Calculated properties

Task: estimate the DFT-r2SCAN result for ZnSiN2 (R3m) (under 3 GPa pressure).
Answer: change in volume -1.546 %

Task: estimate the DFT-r2SCAN result for indium aluminum nitride (InAl2N3) (I-4m2) (under 5 GPa pressure).
Answer: change in volume -2.528 %

Q: What does DFT-r2SCAN give for cesium rubidium tin oxide (CsRbSn2O3) (R-3m) (under 1.5 GPa pressure)?
A: The change in volume is -5.570 %.

Task: estimate the DFT-HSE06 result for BeCN2 (I-4m2) (at 5 GPa).
Answer: change in volume -4.061 %

Task: estimate the DFT-PBEsol result for BiCuSeO (P4/nmm) (under 3 GPa pressure).
Answer: change in volume -3.140 %

Q: What does r²SCAN+D3(BJ) give for HfSeTe (P3m1) (under 6 GPa pressure)?
A: The change in volume is -12.86 %.

Q: What does DFT-r2SCAN give for copper manganese selenide (Cu4MnSe4) (I-42m) (under 4 GPa pressure)?
A: The change in volume is -5.063 %.

Q: What does DFT-r2SCAN give for chalcopyrite CuInSe2 (under 4 GPa pressure)?
A: The change in volume is -5.511 %.